First-principles data

| formula | space group | case | theory | remark | result |
|---|---|---|---|---|---|
| the gas-phase reaction SnCl3(StBu) → SnCl3(SH) + Me2C=CH2 | - | - | transition-state theory on ωB97M(2)//PBE0-D3(BJ) | not checked against measurements | log10 k∞ (s⁻¹) at 200 °C -6.5; log10 k∞ (s⁻¹) at 300 °C -2.9; log10 k∞ (s⁻¹) at 400 °C -0.3 |
| gaseous GaMe(NiPr2) | - | name: (diisopropylamido)(methyl)gallium | ωB97M-V//ωB97X-D3(BJ) | - | energy of the optimised cation relative to the vertically ionised molecule -1.58 eV; anion energy change on optimisation from the neutral molecule's geometry -0.46 eV |
| reaction HCl* → Cl* + H* on Si-terminated CoSi2(111) precovered with 16.1 Si per nm² | - | surface cell area 1.12 nm² | r2SCAN+rVV10//rev-vdW-DF2 | not checked against measurements | reaction energy relative to isolated adsorbed species, without coadsorbate interactions -1.72 eV |
| monoclinic Ga1 In1 O4 Zn1 | P2/m, No. 10 | Co_Ga, no cation disorder, net spin moment per supercell 4 μB in charge state 0 and 3 μB in charge state -1 | DD-r2SCAN | such values missed their lab check | ΔE_rel at q = 0, initial geometry q = -1 1.12 eV; Huang–Rhys S of the final charge state 0 after a vertical transition at the geometry of charge state -1 26; energy of the effective phonon mode at charge 0, 1D configuration coordinate for the 0/-1 transition 38 meV; ΔE_rel at q = -1, initial geometry q = 0 1.12 eV; Huang–Rhys S of the final charge state -1 after a vertical transition at the geometry of charge state 0 28; energy of the effective phonon mode at charge -1, 1D configuration coordinate for the 0/-1 transition 35 meV |